## ordered Hf0.5Zr0.5C (space group P4/mmm, No. 123)
optB88-vdW results
density of states within about 0.2 eV of the Fermi level: 0.140 states/eV per atom

## delta-WC, +2.25% (10-10) biaxial strain
DFT (PBEsol) results
density of states within about 0.2 eV of the Fermi level: 0.135 states/eV per atom
Drude plasma energy (mean over directions): 3.099 eV
resistivity times mean free path, ρλ (mean over directions): 29.24 10⁻¹⁶ Ω m²
energy relative to the unstrained cell: 28.20 meV/atom
mean in-plane stress, positive in tension: 19.10 GPa

## LaB6 (space group Pm-3m), -2.4% biaxial strain in the (001) plane
DFT (PBE) results
density of states within about 0.2 eV of the Fermi level: 0.126 states/eV per atom
energy relative to the unstrained cell: 19.52 meV/atom
mean in-plane stress, positive in tension: -13.22 GPa

## C2 Ge1 W1 (space group P3m1, No. 156), lattice parameters set to WSiC2 values
DFT-LDA results
density of states within about 0.2 eV of the Fermi level: 0.218 states/eV per atom
mean Fermi velocity: 5.443 10⁵ m/s

## Ag1 Cu1 Sn3 (space group P3m1, No. 156)
DFT (PBEsol) results
density of states within about 0.2 eV of the Fermi level: 0.408 states/eV per atom
Drude plasma energy (mean over directions): 7.997 eV
Drude plasma energy (in the basal plane): 7.662 eV
Drude plasma energy (along c): 8.629 eV
resistivity times mean free path, ρλ (mean over directions): 9.070 10⁻¹⁶ Ω m²
resistivity times mean free path, ρλ (in the basal plane): 9.753 10⁻¹⁶ Ω m²

## Mo1 Pd3 (space group I4/mmm, No. 139)
DFT (PBEsol) results
density of states within about 0.2 eV of the Fermi level: 0.755 states/eV per atom
mean Fermi velocity: 3.757 10⁵ m/s
shear modulus (Hill average): 104.8 GPa
Young's modulus (Hill average): 275.1 GPa
elastic constant C11: 332.7 GPa
elastic constant C12: 211.8 GPa

## A15 V3Si (space group Pm-3n), at 6 GPa
DFT (PBE) results
density of states within about 0.2 eV of the Fermi level: 1.497 states/eV per atom

## hcp Y (space group P63/mmc)
DFT (PBE) results
density of states within about 0.2 eV of the Fermi level: 1.935 states/eV per atom
mean Fermi velocity: 2.808 10⁵ m/s